Calculated properties

MoS₂ stack of 6 layers with layer stacking AbA BcB CaC AbA CaC AbA, sites lettered from the bottom, sites lettered from the bottom, anions in capitals
functional: HSE06 on r2SCAN+rVV10 geometries
remark: not checked against measurements
contribution of layer 5 from the bottom to the conduction band minimum: 0.00 %
contribution of layer 6 from the bottom to the conduction band minimum: 0.00 %